Calculated properties

We ran DFT-PBE on SnCN2 in Ima2 (remark: doubtful: it includes the strain energy of another functional's geometry) and found that its ΔH_f is 0.86 eV/atom.

When AlCu in P-6m2 (uniaxial strain ε = +1% along [1-100]) is calculated with DFT-PBE, the electronic density of states near the Fermi level (within about 0.2 eV) is 0.243 states/eV per atom, the average Fermi velocity is 8.475 10⁵ m/s, the energy difference ΔE with respect to the unstrained lattice is 0.404 meV/atom and the axial stress under uniaxial loading (tensile positive) is 0.945 GPa.

When Pd3In2PCl in R3m (pressurized to 7.5 GPa) is calculated with SevenNet-l3i5 (machine-learned potential), the V/N is 17.7 Å³ per atom.

When LaY4N5 in R-3m (under biaxial strain of +2% in the (0001) plane, other dimensions fixed) is calculated with vdW-DF-cx, the calculated minimum direct band gap is 0.493 eV.